{"compound": "bare Ru(0001)", "system": "reaction Cl* + SiMe3* → SiMe3Cl (ligand's removal by a reducing agent's fragment; following SiMe3Cl → SiMe3* + Cl*; the grafted Si is bonded to three Ru of the surface), 1.01 nm² cell", "method": "rev-vdW-DF2//r²SCAN+rVV10", "remark": "not checked against measurements", "ΔE_rxn (separated products) [eV]": 1.90, "reaction energy to the adsorbed products, before desorption [eV]": 1.22, "energy cost of desorbing the gaseous product from the surface [eV]": 0.68}
{"compound": "reaction Al(EtCp)(CH3)* → Al(CH3)* + (EtCp)* on Al/Ir-terminated IrAl(110)", "method": "optB88-vdW//rev-vdW-DF2", "remark": "this method puts whole depositions too far uphill", "reaction energy for separately adsorbed reactants and products [eV]": -0.04}
{"compound": "amorphous Al2O3 with 7.2×10¹⁴ OH/cm²", "system": "reaction HBpin → B(pin)* + H* (HBpin = pinacolborane), 1.11 nm² cell", "method": "HSE06-D3(BJ)//r²SCAN+rVV10", "remark": "not checked against measurements; one patch of a glass that a learned potential made; the product is barely a minimum; the slab has a lower form", "reaction energy from the separated reactants to the adsorbed products [eV]": -0.51}
{"compound": "amorphous SiO2 with a surface F density of 4.1 nm⁻²", "system": "reaction F* + MoCl5 → Cl* + MoFCl4, 1.45 nm² cell", "method": "optB88-vdW//r²SCAN+rVV10", "remark": "not checked against measurements; one patch of a glass that a learned potential made; the slab has a lower form", "reaction energy from the separated reactants to the adsorbed products [eV]": 0.05, "overall energy change of reaction from isolated reactants to isolated products [eV]": 0.42, "reaction energy for desorption of the gaseous product [eV]": 0.37}
{"compound": "otherwise H-covered Ge(110)", "system": "reaction SiH2Cl* + H* → SiH2* + HCl(g) (elimination from an adsorbed fragment; the group's Cl leaves with the other site's H) at two bonded surface atoms (Ge-SiH2Cl and Ge-H), 1.36 nm² cell", "method": "r²SCAN+rVV10", "remark": "not checked against measurements; other bonds change too", "ΔE_rxn (separated products) [eV]": 2.50, "reaction energy to the adsorbed products, before desorption [eV]": 2.17, "energy cost of desorbing the gaseous product from the surface [eV]": 0.33}
{"compound": "reaction Si3H8* + Cl* → SiH3SiH2SiH2* + HCl* on Si-terminated ZrSi2(021) (axes c < a < b)", "method": "rev-vdW-DF2", "remark": "not checked against measurements; a pose with a barely broken bond is lower", "reaction energy for separately adsorbed reactants and products [eV]": 0.58}
{"compound": "reaction AlH(N(CH3)2)2* → Al(N(CH3)2)2* + H* on Al-terminated Al3Ti(110)", "method": "r²SCAN+rVV10//rev-vdW-DF2", "remark": "this method puts whole depositions too far uphill", "reaction energy for separately adsorbed reactants and products [eV]": 0.14}
{"compound": "a-Si3N4 with an areal density of 4.3 per nm² for NH2 and 4.3 per nm² for NH", "system": "reaction [C5H7O2]* + Mo(cht)(CO)3 → [C5H7O2]Mo(cht)(CO)2* + CO (Mo(cht)(CO)3 = tricarbonyl(cycloheptatriene)molybdenum) at a full inhibitor layer of acetylacetone (enol) (bound by Hacac + NH2* → C5H7O2* + NH3; 3.4 per nm²), 1.16 nm² cell", "method": "r²SCAN+rVV10", "remark": "not checked against measurements; its edge-sharing tetrahedra may be unusually reactive; one patch of a glass that a learned potential made; the slab has a lower form", "reaction energy from the separated reactants to the adsorbed products [eV]": 0.43, "overall energy change of reaction from isolated reactants to isolated products [eV]": 0.59}
{"compound": "the reaction SiClOC(CH3)(CHC(CH3)(O))* → acac* + SiCl* on Si-terminated MnP-type RhSi(011) (axes b < a < c)", "system": "acac: acetylacetonate", "method": "optB88-vdW//rev-vdW-DF2", "remark": "not checked against measurements", "reaction energy for separately adsorbed reactants and products [eV]": 1.04}
{"compound": "IrF4* → IrF3* + F* on Ir(111)", "method": "optB88-vdW//rev-vdW-DF2", "remark": "this method puts whole depositions too far uphill", "reaction energy for separately adsorbed reactants and products [eV]": -0.51}
{"compound": "surface reaction AlH(CH3)Cl* → Al(CH3)Cl* + H* on the Al-terminated γ-TiAl(110) surface", "method": "r²SCAN+rVV10//rev-vdW-DF2", "remark": "this method puts whole depositions too far uphill; the slab's lower magnetic state isn't used", "reaction energy for separately adsorbed reactants and products [eV]": -0.53}
{"compound": "loss of one Cl atom from adsorbed SiClI3 to the surface, forming SiI3* and Cl*, on Si-terminated Mo3Si(110)", "method": "optB88-vdW//rev-vdW-DF2", "remark": "not checked against measurements", "reaction energy for separately adsorbed reactants and products [eV]": -0.23}
{"compound": "Mo(NH3)Cl3* → MoCl3* + NH3* on the Mo/N-terminated β-Mo2N(001) surface", "method": "rev-vdW-DF2", "remark": "this method puts whole depositions too far uphill; the program warned about an electronic state", "reaction energy for separately adsorbed reactants and products [eV]": 0.12}
{"compound": "H2O(a) → OH(a) + H(a) step on the C49-TiSi2(021) slab terminated by Si (bulk cell with a < c < b)", "method": "r²SCAN+rVV10//rev-vdW-DF2", "remark": "not checked against measurements", "reaction energy for separately adsorbed reactants and products [eV]": -1.53}
{"compound": "elementary step SiCl3I* → SiCl2I* + Cl* on the Ru/Si-terminated (110) surface of RuSi in the CsCl structure type", "method": "RPBE//rev-vdW-DF2", "remark": "not checked against measurements", "reaction energy for separately adsorbed reactants and products [eV]": -0.85}
{"compound": "reaction TiCp(NH)Cl2* → TiCpCl2* + NH* on N/Ti-terminated TiN(100)", "method": "RPBE//rev-vdW-DF2", "remark": "this method puts whole depositions too far uphill", "reaction energy for separately adsorbed reactants and products [eV]": 1.00}